Calculated properties

formula  case  method  remark  outward kinetic energy of the emitted aluminum atom far from the surface, estimated for a recoil of 22.91 eV [eV]  outward kinetic energy of the emitted aluminum atom far from the surface, estimated for a recoil of 24.98 eV [eV]
initially bare Al(111), then modified (added F: 29.0 per nm²)  recoil ejection of Al from the surface, kick along the outward normal to the Al atom, which has 6 Al-F and 3 Al-Al bonds to the surface and lies 0.98 Å below the highest atom, 0.83 nm² cell at 0 K  r2SCAN molecular dynamics  not checked against measurements  0.95  3.43